Computed values

triclinic Ga4Li15 [P-1] by DFT-PBE -> density 2.03 g/cm³, energy relative to competing phases 5 meV/atom, atomisation energy per atom 2.02 eV atom⁻¹, density of states at the Fermi level 0.29 per eV per atom
tetragonal Co2Sr3N3 [I4/mmm] by DFT (r2SCAN) -> density 4.87 g/cm³, energy relative to competing phases -12 meV/atom, atomisation energy per atom 4.31 eV atom⁻¹, density of states at the Fermi level 0.32 per eV per atom
MnFeO2 [P4/mmm] by r2SCAN+U -> density 5.60 g/cm³
cubic GaCo4Fe3 [Im-3m] by DFT (r2SCAN) -> density 8.56 g/cm³, energy relative to competing phases 20 meV/atom, atomisation energy per atom 4.69 eV atom⁻¹, density of states at the Fermi level 0.18 per eV per atom
cubic NiBa2TeO6 [Fm-3m] by DFT (r2SCAN) -> density 6.94 g/cm³, energy relative to competing phases 11 meV/atom, atomisation energy per atom 4.91 eV atom⁻¹
LaPdAl2 [Cmcm] by DFT (r2SCAN) -> density 5.78 g/cm³, energy relative to competing phases 3 meV/atom, atomisation energy per atom 4.58 eV atom⁻¹, density of states at the Fermi level 0.47 per eV per atom
Li4IrO4 [I4/m] by DFT (r2SCAN) -> density 5.03 g/cm³, energy relative to competing phases 23 meV/atom, atomisation energy per atom 4.44 eV atom⁻¹
monoclinic Ti2Li2O5 [C2/m] by DFT (r2SCAN) -> density 3.55 g/cm³, energy relative to competing phases 26 meV/atom, atomisation energy per atom 5.97 eV atom⁻¹ [expt.: Ti2Li2O5 (cubic): density = 3.5 g/cm³]
TlCuSe2 [I-42d] by r2SCAN+rVV10 -> density 7.00 g/cm³, energy relative to competing phases 10 meV/atom, atomisation energy per atom 3.25 eV atom⁻¹, density of states at the Fermi level 0.02 per eV per atom [expt.: density = 7.08 g/cm³ (chalcopyrite)]
tetragonal HgRb2S2 [I4/mmm] by DFT (r2SCAN) -> density 3.81 g/cm³, energy relative to competing phases -67 meV/atom, atomisation energy per atom 2.58 eV atom⁻¹
monoclinic NaO2 [P2_1/c] by DFT-PBE -> density 2.16 g/cm³, energy relative to competing phases 13 meV/atom, atomisation energy per atom 3.22 eV atom⁻¹, density of states at the Fermi level 0.64 per eV per atom [expt.: NaO2 (cubic, Fm-3m): density = 2.21 g/cm³ (calculated from lattice constants, X-ray)]
KVH3 [P63/mmc] by DFT (r2SCAN) -> density 2.12 g/cm³, atomisation energy per atom 2.85 eV atom⁻¹